Computed values

ScAlN₂ in No. 156, substitutional C on the N site (next to 3 Al and 1 Sc), substituted fraction x = 1/18 | PBEsol | lattice parameter along the a axis: 3.351 Å | c-axis lattice parameter: 5.071 Å | average of the 4 shortest interatomic distances from the doping site: 2.085 Å | ΔV_atom/V_atom: 0.546 %
zinc-blende GaP in F-43m, Mg substituting for Ga, 25% Mg | PBE | lattice parameter along the a axis: 5.588 Å | average of the 4 shortest interatomic distances from the doping site: 2.498 Å | ΔV_atom/V_atom: 4.533 %
delafossite PdCoO₂ in No. 166 | PBEsol | lattice parameter along the a axis: 2.813 Å | c-axis lattice parameter: 17.63 Å | ρ: 8.136 g/cm3 | average nearest-neighbor distance: 1.909 Å | avg. distance from Pd to its 2 NNs: 1.983 Å [lab value: a = 2.83, c = 17.743 Å (delafossite)]
Ti2Sn2S7Se in Cm | PBE+D3(BJ) | lattice parameter along the a axis: 11.20 Å | b: 7.085 Å | c-axis lattice parameter: 6.285 Å | ρ: 4.238 g/cm3 | average nearest-neighbor distance: 2.471 Å | cell angle beta (conventional cell): 91.16 °
Ba₂ZrSnO₆ in No. 225 | PBE | lattice parameter along the a axis: 8.417 Å | ρ: 6.466 g/cm3 | average nearest-neighbor distance: 2.277 Å | avg. distance from Ba to its 12 NNs: 2.976 Å
WMoS₃Te in No. 156, substitutional P on the S site (site 1 of 3), substituted fraction x = 1/12 | r2SCAN+D3(BJ) | lattice parameter along the a axis: 3.266 Å | c-axis lattice parameter: 12.60 Å | average of the 3 shortest interatomic distances from the doping site: 2.436 Å | ΔV_atom/V_atom: -0.730 %
C40 CrSi2 in P6222 | PBE | lattice parameter along the a axis: 4.413 Å | c-axis lattice parameter: 6.372 Å | ρ: 5.014 g/cm3 | average nearest-neighbor distance: 2.476 Å | min. internuclear distance: 2.475 Å [lab value: a = 4.42 Å (γ hP9), density 4.94 g/cm³]
IrO₂ in No. 136, substitutional F on the O site, substituted fraction x = 1/16 | PBE | lattice parameter along the a axis: 4.557 Å | c-axis lattice parameter: 3.192 Å | average of the 3 shortest interatomic distances from the doping site: 2.101 Å | ΔV_atom/V_atom: 1.175 %